DFT results

potassium hexabromostannate [I4/m, No. 87]; DFT-HSE06; mass per unit volume: 3.600 g/cm^3; mean nearest-neighbor separation: 2.807 angstrom; a-axis lattice constant: 7.497 angstrom; unit-cell edge length c: 11.10 angstrom; mean distance d_avg of the 6 nearest atoms from the Sn site: 2.615 angstrom; vs lab value: K2SnBr6 (phase not stated): density 3.783 g/cm³
K2InGaSb2 [Cm, No. 8]; DFT-HSE06; mass per unit volume: 4.039 g/cm^3; mean nearest-neighbor separation: 2.989 angstrom; a-axis lattice constant: 11.40 angstrom; b: 4.559 angstrom; unit-cell edge length c: 8.120 angstrom; angle β between the conventional lattice vectors a and c: 99.66 deg
CsAsCl6 [R-3m]; DFT-HSE06; mass per unit volume: 2.690 g/cm^3; mean nearest-neighbor separation: 2.456 angstrom; a-axis lattice constant: 6.959 angstrom; unit-cell edge length c: 18.57 angstrom; mean distance d_avg of the 6 nearest atoms from the As site: 2.246 angstrom
Ca2ZrPbO6 [P21/c]; DFT-r2SCAN; mass per unit volume: 5.915 g/cm^3; mean nearest-neighbor separation: 2.151 angstrom; a-axis lattice constant: 5.625 angstrom; b: 5.848 angstrom; unit-cell edge length c: 9.844 angstrom; angle β between the conventional lattice vectors a and c: 124.6 deg
MgIr8 [I4/mmm, No. 139]; DFT-r2SCAN; mass per unit volume: 19.95 g/cm^3; mean nearest-neighbor separation: 2.675 angstrom; a-axis lattice constant: 8.199 angstrom; unit-cell edge length c: 3.868 angstrom; mean distance d_avg of the 12 nearest atoms from the Ir site: 2.731 angstrom
C22H15I2O6P [P1, No. 1]; rVV10; mass per unit volume: 2.010 g/cm^3; mean nearest-neighbor separation: 1.217 angstrom; a-axis lattice constant: 7.987 angstrom; b: 8.604 angstrom; unit-cell edge length c: 9.567 angstrom; mean radius of the first coordination shell around the iodine site: 2.160 angstrom
Li2LaRuO6 [Fm-3m, No. 225]; DFT-r2SCAN; mass per unit volume: 3.931 g/cm^3; mean nearest-neighbor separation: 2.134 angstrom; a-axis lattice constant: 8.393 angstrom; mean distance d_avg of the 12 nearest atoms from the Li site: 2.977 angstrom
Ga4PAsSb2 [I-42m, No. 121]; DFT-r2SCAN; mass per unit volume: 5.223 g/cm^3; mean nearest-neighbor separation: 2.495 angstrom; a-axis lattice constant: 5.850 angstrom; unit-cell edge length c: 23.35 angstrom; mean distance d_avg of the 4 nearest atoms from the Ga site: 2.534 angstrom
mercury(II) metavanadate [Amm2, No. 38]; DFT-HSE06; mass per unit volume: 4.126 g/cm^3; mean nearest-neighbor separation: 1.776 angstrom; a-axis lattice constant: 5.182 angstrom; b: 6.010 angstrom; unit-cell edge length c: 10.30 angstrom; mean distance d_avg of the 5 nearest atoms from the Hg site: 2.301 angstrom
Mg2Ru2O7 [Fd-3m, No. 227]; DFT-r2SCAN; mass per unit volume: 5.003 g/cm^3; mean nearest-neighbor separation: 1.965 angstrom; a-axis lattice constant: 9.875 angstrom; mean distance d_avg of the 2 nearest atoms from the Mg site: 2.138 angstrom
P2Se [P-3m1, No. 164]; r2SCAN+rVV10; mass per unit volume: 3.974 g/cm^3; mean nearest-neighbor separation: 2.424 angstrom; a-axis lattice constant: 3.502 angstrom; unit-cell edge length c: 16.63 angstrom; mean radius of the first coordination shell around the phosphorus site: 2.650 angstrom
CrC [Cmcm]; DFT-PBEsol; mass per unit volume: 6.748 g/cm^3; mean nearest-neighbor separation: 1.975 angstrom; a-axis lattice constant: 2.609 angstrom; b: 7.060 angstrom; unit-cell edge length c: 3.420 angstrom; mean distance d_avg of the 2 nearest atoms from the C site: 2.002 angstrom
Hf2VRu [P4/mmm]; DFT-r2SCAN (remark: not the ground state); mass per unit volume: 12.00 g/cm^3; mean nearest-neighbor separation: 2.828 angstrom; a-axis lattice constant: 3.282 angstrom; unit-cell edge length c: 6.541 angstrom; mean distance d_avg of the 14 nearest atoms from the V site: 3.039 angstrom
CrPt6P [P4/mmm, No. 123]; DFT-PBEsol; mass per unit volume: 17.80 g/cm^3; mean nearest-neighbor separation: 2.734 angstrom; a-axis lattice constant: 3.866 angstrom; unit-cell edge length c: 7.823 angstrom; mean distance d_avg of the 12 nearest atoms from the P site: 2.753 angstrom
Co6Ag [C2/m, No. 12]; DFT-r2SCAN; mass per unit volume: 9.275 g/cm^3; mean nearest-neighbor separation: 2.460 angstrom; a-axis lattice constant: 8.422 angstrom; b: 2.558 angstrom; unit-cell edge length c: 7.699 angstrom; angle β between the conventional lattice vectors a and c: 95.00 deg
Mn4Pd4Pt5 [I4/m, No. 87]; DFT-PBEsol; mass per unit volume: 14.37 g/cm^3; mean nearest-neighbor separation: 2.664 angstrom; a-axis lattice constant: 9.813 angstrom; unit-cell edge length c: 3.892 angstrom; mean distance d_avg of the 12 nearest atoms from the Mn site: 2.730 angstrom
α-Ta2C [P-3m1]; DFT-r2SCAN; mass per unit volume: 14.95 g/cm^3; mean nearest-neighbor separation: 2.192 angstrom; a-axis lattice constant: 3.114 angstrom; unit-cell edge length c: 4.945 angstrom; mean distance d_avg of the 3 nearest atoms from the Ta site: 2.192 angstrom; vs lab value: density 15.1 g/cm³ (298 K), a = 3.1, c = 4.93 Å (hexagonal)
Fe6TeSSe [Cm]; DFT-PBEsol; mass per unit volume: 7.314 g/cm^3; mean nearest-neighbor separation: 2.294 angstrom; a-axis lattice constant: 7.814 angstrom; b: 3.524 angstrom; unit-cell edge length c: 9.462 angstrom; angle β between the conventional lattice vectors a and c: 91.37 deg
Na2Ge2Se5 [P2_1/c, No. 14]; DFT-HSE06; mass per unit volume: 3.604 g/cm^3; mean nearest-neighbor separation: 2.472 angstrom; a-axis lattice constant: 9.713 angstrom; b: 9.808 angstrom; unit-cell edge length c: 22.69 angstrom; angle β between the conventional lattice vectors a and c: 92.09 deg; vs lab value: Na2Ge2Se5 (orthorhombic, first modification): density 4 g/cm³ (experimental density)
Ag4SeF2 [I4/mmm]; HSE06+D3; mass per unit volume: 6.094 g/cm^3; mean nearest-neighbor separation: 2.238 angstrom; a-axis lattice constant: 5.000 angstrom; unit-cell edge length c: 11.96 angstrom; mean distance d_avg of the 6 nearest atoms from the Se site: 2.486 angstrom
Hf2RuNiBi2 [I-42d]; DFT-HSE06; mass per unit volume: 12.52 g/cm^3; mean nearest-neighbor separation: 2.691 angstrom; a-axis lattice constant: 6.289 angstrom; unit-cell edge length c: 12.54 angstrom; mean distance d_avg of the 4 nearest atoms from the Hf site: 2.721 angstrom
Ba2CdSeO6 [Fm-3m, No. 225]; DFT-r2SCAN; mass per unit volume: 6.808 g/cm^3; mean nearest-neighbor separation: 2.084 angstrom; a-axis lattice constant: 8.185 angstrom; mean distance d_avg of the 6 nearest atoms from the Cd site: 2.269 angstrom
Pb4O2TeSe [Amm2, No. 38]; DFT-r2SCAN; mass per unit volume: 8.394 g/cm^3; mean nearest-neighbor separation: 2.589 angstrom; a-axis lattice constant: 6.968 angstrom; b: 4.057 angstrom; unit-cell edge length c: 14.94 angstrom; mean distance d_avg of the 2 nearest atoms from the Pb site: 2.402 angstrom
BaCuIn [C2/m, No. 12]; DFT-r2SCAN; mass per unit volume: 6.171 g/cm^3; mean nearest-neighbor separation: 2.880 angstrom; a-axis lattice constant: 12.05 angstrom; b: 4.497 angstrom; unit-cell edge length c: 7.682 angstrom; angle β between the conventional lattice vectors a and c: 125.3 deg